Simulation summary

| Formula | Symmetry | Case | Method | Remark | Result | experimental value |
|---|---|---|---|---|---|---|
| SbPSe4 | #2 | - | r²SCAN+D3(BJ) | - | hole effective mass (harmonic mean over directions) 0.939 m_0 | - |
| C28H26Pb2 | #2 | - | GLLB-SC | doubtful | hole effective mass (harmonic mean over directions) 5.433 m_0 | - |
| hexagonal diamond Si | #194 | sheared by +2.25% between the [0001] and [1-100] axes | GFN1-xTB (tight binding) | - | hole effective mass (harmonic mean over directions) 0.374 m_0; strain energy per atom 1.207 meV per atom; tangential stress 0.777 GPa | unstrained Si (phase not stated): hole mass 0.16 m_e (lowest hole mass) |
| GdNbO4 | C2/c | -2% uniaxial strain along [010] | DFT-PBEsol | - | hole effective mass (harmonic mean over directions) 1.639 m_0; max. atomic spin moment ms 6.874 μ_B; strain energy per atom 2.898 meV per atom; axial stress under uniaxial loading (tensile positive) -3.779 GPa | - |
| MgHgZn2TeSe3 | #8 | - | DFT-PBEsol | - | hole effective mass (harmonic mean over directions) 0.202 m_0 | - |
| C9H11ClN2O | P-1 | at 1.5 GPa | r²SCAN+D3(BJ) | doubtful | hole effective mass (harmonic mean over directions) 1.638 m_0 | - |
| BaSrCu2S2F2 | #99 | - | vdW-DF2 | - | hole effective mass (harmonic mean over directions) 1.135 m_0 | - |
| ZnH12TeO9 | #146 | P = 3 GPa | DFT-PBEsol | doubtful | hole effective mass (harmonic mean over directions) 2.822 m_0 | - |